At the DD-r2SCANH level, K2MgCl4 in I4/mmm shows a lowest direct band-to-band transition energy minus band gap in DD-r2SCANH of 0.26 eV.
According to GGA-PBEsol, Zr<sub>6</sub>CuTe<sub>2</sub> in P-62m has an electron-phonon resistivity at 300 K of 58.6 micro-ohm cm.
At the the Bethe-Salpeter equation (on r2SCAN's bands) level, cotunnite-type plumbous bromide in Pnma shows a S<sub>1</sub> exciton binding energy (BSE) of 0.286 eV, an energy separation from S<sub>1</sub> to the first bright excitonic state of 0.000 meV, a total oscillator strength per unit volume of the lowest-energy bright exciton of 2.30 per nm³ and an E(S<sub>1</sub>) − E(T<sub>1</sub>) of 90.3 meV.
According to r2SCAN with the coupling to phonons, NaScRhH6 in F-43m has an electronic specific heat coefficient γ calculated with r2SCAN of 5.81 mJ/(mol K²).